{"formula": "Y2PdAu8", "sg": "Immm", "xc": "r²SCAN", "field gradient Vzz (Pd) [×10²¹ V/m²]": -2.35}
{"formula": "CaIr2Ga2", "sg": "I4/mmm", "xc": "r²SCAN", "quadrupole coupling size (Ir) [MHz]": 474, "highest NQR line (Ir) [MHz]": 237}
{"formula": "Ca2AuGe", "sg": "P2_1/m", "case": "197Au Mössbauer spectrum", "xc": "r²SCAN", "quadrupole splitting (Au) [mm/s]": 4.61, "field gradient Vzz (Au) [×10²¹ V/m²]": 39.2, "field gradient's asymmetry (Au)": 0.83}
{"formula": "YbB6", "sg": "Pm-3m", "case": "n-type conduction", "xc": "HSE06 with spin–orbit coupling", "highest power factor over relaxation time (300 K) [×10¹⁰ W/(m K² s)]": 16, "highest power factor over relaxation time (600 K) [×10¹⁰ W/(m K² s)]": 19, "highest power factor over relaxation time (900 K) [×10¹⁰ W/(m K² s)]": 29}
{"formula": "AgFeO4", "sg": "P-1", "xc": "r2SCAN+U", "net moment [μB/atom]": 0.00}
{"formula": "AuIrTe4", "sg": "P2/m", "case": "193Ir Mössbauer spectrum", "xc": "r2SCAN+rVV10", "quadrupole splitting (Ir) [mm/s]": 1.22, "field gradient Vzz (Ir) [×10²¹ V/m²]": 7.77, "field gradient's asymmetry (Ir)": 0.30}
{"formula": "WMnCoIr", "sg": "Pmmm", "xc": "r2SCAN with spin–orbit coupling", "orbital moments (spins along c, Ir) [μB]": 0.001}
{"formula": "Cs4AgAuP2", "sg": "C2/m", "xc": "r2SCAN+rVV10", "field gradient Vzz (Au) [×10²¹ V/m²]": -59.6, "field gradient's asymmetry (Au)": 0.00, "quadrupole coupling size (Au) [MHz]": 789, "highest NQR line (Au) [MHz]": 394}
{"formula": "Ba4VN4", "sg": "P-1", "case": "electrons", "xc": "r2SCAN with spin–orbit coupling", "remark": "The undoped crystal's own electrons and holes change the coefficient by 10 μV/K or more up to 10¹⁹ per cm³ at 300 K, up to 10²⁰ at 600 K and up to 10²¹ at 900 K, and the second set's often at heavier doping and lower temperature too. Those values hang on the gap, and on giving electrons and holes the same relaxation time. r2SCAN usually makes a gap too narrow. HSE06 gives these bands a gap of 0.36 eV", "Seebeck coefficient at 900 K (doping 1e+18 per cm³) [μV/K]": -12, "Seebeck coefficient at 900 K (doping 1e+19 per cm³) [μV/K]": -18}
{"formula": "anti-K2NiF4-type Ca4Sb2O", "case": "fluorine replacing oxygen (F_O), in the growth limit that most favours this defect", "xc": "r2SCAN+rVV10 with HSE06 band edges", "remark": "further charges may be stable", "formation energy with Fermi level at valence band top (charge 0) [eV]": 0.39}
{"formula": "FeNi2P", "sg": "Pnma", "xc": "r2SCAN with spin–orbit coupling", "magnetic anisotropy constant [MJ/m³]": 0.014, "magnetic anisotropy energy [meV per magnetic atom]": 0.0039}
{"formula": "double perovskite Sr2FeIrO6", "sg": "C2/m", "xc": "r²SCAN", "Curie Weiss temperature [K]": 59}
{"formula": "CsUS2", "sg": "R-3m", "xc": "r2SCAN+rVV10", "nearest neighbours (U–S) [Å]": 2.83, "nearest neighbours (Cs–S) [Å]": 3.48}
{"formula": "Mg8IrPd2", "sg": "Immm", "xc": "r²SCAN", "field gradient Vzz (Ir) [×10²¹ V/m²]": -13.5, "field gradient's asymmetry (Ir)": 0.10, "quadrupole coupling size (Ir) [MHz]": 266, "highest NQR line (Ir) [MHz]": 133}
{"formula": "VFeIrGa", "sg": "F-43m", "case": "193Ir Mössbauer spectrum", "xc": "r²SCAN", "quadrupole splitting (Ir) [mm/s]": -0.12, "field gradient Vzz (Ir) [×10²¹ V/m²]": -0.80, "field gradient's asymmetry (Ir)": 0.00}
{"formula": "Cs8Au3Br4Cl", "sg": "R-3m", "xc": "r2SCAN+rVV10", "field gradient Vzz (Au) [×10²¹ V/m²]": -0.42, "field gradient's asymmetry (Au)": 0.84, "quadrupole coupling size (Au) [MHz]": 5.50, "highest NQR line (Au) [MHz]": 3.06}
{"formula": "rhombohedral yttrium oxyfluoride (0001)/rhombohedral Bi2Te2Se (0001) heterointerface", "xc": "r2SCAN+rVV10 with HSE06 band edges", "remark": "this method missed its lab check", "conduction offset (film less substrate) [eV]": 4.10}
{"formula": "AuInAs2", "sg": "P2/m", "xc": "r²SCAN", "field gradient Vzz (Au) [×10²¹ V/m²]": 26.4, "field gradient's asymmetry (Au)": 0.33, "quadrupole coupling size (Au) [MHz]": 349, "highest NQR line (Au) [MHz]": 177}
{"formula": "FeCo5", "sg": "P-62m", "xc": "r2SCAN with spin–orbit coupling", "magnetic anisotropy constant [MJ/m³]": -2.13, "magnetic anisotropy energy [meV per magnetic atom]": -0.14}
{"formula": "double perovskite Ca3ReO6", "xc": "r2SCAN shifted to the HSE06 gap", "refractive index at 589 nm": 0.97}
{"formula": "CrCoIr6", "sg": "P-6m2", "xc": "r²SCAN", "highest NQR line (Co) [MHz]": 0.385}
{"formula": "NbVO5", "sg": "Pnma", "case": "oxygen vacancy defect (Va_O), site 4a: 0 0 0", "xc": "DD-RSH-CAM", "remark": "further charges may be stable; The perfect crystal gains by a distortion that a defect or a carrier set off in another calculation, so it is probably unstable at 0 K, and these numbers are for the undistorted form", "transition level above valence band (+2/+1) [eV]": 3.34, "transition level below conduction band (+2/+1) [eV]": 1.25}
{"formula": "La2BiAs3", "sg": "Imm2", "xc": "r2SCAN+rVV10 shifted to the HSE06 gap", "onset of direct absorption at 10 per μm [eV]": 1.04}
{"formula": "La12Ir6Sn", "sg": "Im-3", "xc": "r²SCAN", "field gradient Vzz (Ir) [×10²¹ V/m²]": 29.7, "field gradient's asymmetry (Ir)": 0.53}